DFT results

| Compound | Space group | Case | Method | Remark | Surface energy [J/m²] |
|---|---|---|---|---|---|
| Zr3HfMg2N6(010) surface | C2/m, monoclinic | t_film = 9.5 Å | DFT (r2SCAN) | - | 2.52 |
| Sc4Ru3Si | P4/mmm | (110) surface, 11.4 Å film | BLYP | doubtful: it includes the strain energy of another functional's geometry | 1.24 |